Computed values

Calculations on NbIrCo2 in P4/mmm, tetragonal with GGA-PBEsol yield a DOS within ~0.2 eV of EF of 0.807 states/eV per atom and a Fermi-surface average of vF of 3.238 10⁵ m/s.
With GGA-PBEsol, we obtain for Cr2VAs2I2 in C2/m (+2.4% uniaxial strain along [001], other dimensions held) (remark: doubtful) a DOS within ~0.2 eV of EF of 0.327 states/eV per atom and a spin polarisation in the vicinity of the Fermi level of 61.03 %.
With GGA-PBEsol, we obtain for Pt6TiSi2 in P-6 (-3% biaxial strain in the (0001) plane) a DOS within ~0.2 eV of EF of 0.221 states/eV per atom, a strain energy of 15.18 meV/atom and a mean in-plane normal stress in the tension-positive convention of -5.764 GPa.
With r²SCAN, we obtain for ordered Ta0.5Nb0.5W in F-43m, cubic (external pressure of 12 GPa) a DOS within ~0.2 eV of EF of 0.633 states/eV per atom and a Fermi-surface average of vF of 7.386 10⁵ m/s.
With r2SCAN+rVV10, we obtain for Hf3P2S3 in P-62m, hexagonal a DOS within ~0.2 eV of EF of 0.124 states/eV per atom.
Calculations on PbZnSeTe in Fmmm, orthorhombic with GGA-PBE yield a DOS within ~0.2 eV of EF of 0.330 states/eV per atom.
Calculations on Sr2N in R-3m, rhombohedral (uniaxial ε_[0001] = +2.4%, ε⊥ = 0) with GGA-PBEsol yield a DOS within ~0.2 eV of EF of 0.309 states/eV per atom, a Fermi-surface average of vF of 4.818 10⁵ m/s, a strain energy of 2.123 meV/atom and a longitudinal stress in uniaxial tension (+) or compression (−) of 0.998 GPa.
Calculations on ZnGeN2 in P3m1, trigonal (fixed ZnSnN2 cell) with GGA-PBEsol yield a DOS within ~0.2 eV of EF of 0.086 states/eV per atom, a modulus of rigidity (Hill average) of 59.94 GPa, an isotropic Young's modulus in the Voigt–Reuss–Hill (VRH) scheme of 138.8 GPa, a stiffness matrix element C11 of 152.9 GPa, a stiffness matrix element C12 of 43.23 GPa and a stiffness matrix element C13 of 15.69 GPa.